crystal & symmetry & system & functional & remark & highest zone-center phonon [cm-1] \\
\hline
triclinic Lu3CuO6 & P-1 & under uniaxial strain of +3% in the [100] direction & HSE06 & without LO-TO splitting & 652 \\
MgCd3Te4 & Pmm2 & +1.2% shear strain between [001] and [010] & PBEsol & without LO-TO splitting & 251 \\
Ir2CuAl & Fm-3m & - & HSEsol & without LO-TO splitting & 334 \\
tetragonal TiCuAl2 & P4/mmm & - & PET-OMat-S (machine-learned potential) & without LO-TO splitting & 365 \\
monoclinic Sc6NiRu2Ir3 & C2/m & under uniaxial strain of +3% in the [010] direction & PBEsol & without LO-TO splitting & 288 \\
hexagonal SrAgSb & P-6m2 & - & MACE-MPA-0 (machine-learned potential) & without LO-TO splitting & 142 \\
Nb4AuSiC2 & P-6m2 & - & PET-MAD-S 1.6 (machine-learned potential) & without LO-TO splitting & 596 \\
Rh6Al2B & Fm-3m & - & PBEsol & without LO-TO splitting & 696 \\
cubic CuAl & Pm-3m & (001)-plane biaxial strain: +2.4%, cell clamped out of plane & r²SCAN & without LO-TO splitting & 237 \\
AuI & Cmme & - & rVV10 & without LO-TO splitting & 185 \\
cubic Fe3Ge & Pm-3n & - & r²SCAN & without LO-TO splitting & 344 \\
rhombohedral MgZn4SeTe4 & R3m & - & PET-OMat-S (machine-learned potential) & without LO-TO splitting & 285 \\
tetragonal ZrNbMo2Ge2 & P4mm & - & PET-OMAD-S (machine-learned potential) & without LO-TO splitting & 263 \\
CaMg2Bi2 & P-3m1 & -1.5% biaxial strain in the (0001) plane & PBEsol & without LO-TO splitting & 237 \\
Zn4SSe2Te & R3m & - & PBEsol & without LO-TO splitting & 307 \\
tetragonal CaFe2Si2 & I4/mmm & under uniaxial strain of -2% in the [100] direction & PET-OMat-S (machine-learned potential) & without LO-TO splitting & 401 \\